{"compound": "TaNbP2", "space_group": "Pc", "system": "neutral Nb vacancy (site 2 of 2), 32-atom cell, from the pure elements", "method": "r2SCAN+SOC", "remark": "doubtful: it includes the strain energy of another functional's geometry", "formation energy [eV]": 4.75}
{"compound": "Co2Al3", "space_group": "R-3m", "method": "PBEsol", "theoretical band gap [eV]": 0.00}
{"compound": "SrBeSbH", "space_group": "P3m1, no. 156", "method": "HISS+SOC", "theoretical smallest direct gap [eV]": 2.819}
{"compound": "Ca₃SbBr₃", "space_group": "Pm-3m, no. 221", "method": "LDA", "electron effective mass [m_e]": 0.40}
{"compound": "ScAu₈Ag₂", "system": "(100) film, film thickness ~14 Å, plane indexed on the ordered lattice", "method": "vdW-DF-cx", "work function [eV]": 4.32}
{"compound": "HgZn₅Te₆", "space_group": "R3, no. 146", "system": "neutral tellurium vacancy (V_Te) (site 1 of 4), 24-atom cell, chemical potentials of the pure elements", "method": "PBEsol", "formation energy [eV]": 1.84}
{"compound": "ZrCrAlC", "space_group": "P-6m2, no. 187", "system": "neutral aluminum vacancy (V_Al) (18-fold site), 32-site supercell", "method": "HSE06", "density of states within about 0.4 eV of the Fermi level [states/eV per atom]": 0.270, "spin polarisation near the Fermi level [%]": 7.21, "net spin moment of the cell [μB]": 16.24, "largest spin moment on one atom [μB]": 2.422}
{"compound": "IrZnIn₂", "space_group": "P6₃/mmc, no. 194", "method": "MACE-MPA-0 (machine-learned potential)", "bulk modulus [GPa]": 108}
{"compound": "CsNaHgS₂", "space_group": "Cmme, no. 67", "system": "substitutional indium impurity at the mercury site (In_Hg), 1 in every 6 substituted", "method": "r2SCAN", "lattice constant a [Å]": 6.572, "lattice constant b [Å]": 14.94, "lattice constant c [Å]": 6.362, "mean distance from the doped site to its 2 nearest neighbours [Å]": 2.462, "change in volume per atom [%]": 1.547}
{"compound": "Lu₂Cu₂Co₂As₃P", "space_group": "C2, no. 5", "method": "SevenNet-l3i5 (machine-learned potential)", "formation energy [eV/atom]": -0.59}
{"compound": "PtSn2V2Se10", "space_group": "Cm", "system": "sheet, 2 layers", "method": "HSE06", "remark": "not the ground state", "theoretical band gap [eV]": 0.00}
{"compound": "Ga₂SeS", "system": "sheet", "method": "HSE06", "theoretical widest gap near the Fermi level [eV]": 3.078, "theoretical gap between filled and empty levels [eV]": 3.078}
{"compound": "Sc2CoAl3", "space_group": "P63/mmc", "system": "neutral Co-on-Sc antisite, 36-atom cell", "method": "HSE06", "remark": "doubtful", "net spin moment of the cell [μB]": 5.517}
{"compound": "CoC₄N₂H₄Cl₂", "system": "neutral carbon vacancy (V_C) in a sheet, 26-site supercell", "method": "HSEsol", "remark": "doubtful", "theoretical widest gap near the Fermi level [eV]": 2.078, "theoretical gap between filled and empty levels [eV]": 2.078}
{"compound": "MgZnSnO4", "space_group": "Cm", "system": "neutral Mg vacancy (6-fold site), 28-atom cell", "method": "r2SCAN", "mean outward shift of the defect site's first shell of neighbours [Å]": 0.146, "largest shift of a host atom [Å]": 0.213}
{"compound": "Hf₄Si₄TeS₃", "space_group": "I4mm, no. 107", "method": "PET-OMat-S (machine-learned potential)", "remark": "doubtful: it relaxed to a cell whose proportions differ from the given one's by over 8%", "formation energy [eV/atom]": -1.01}